Calculated properties

Lu(SeO3)F (P21/m) / r²SCAN+rVV10 / energy of formation: -2.57 eV/atom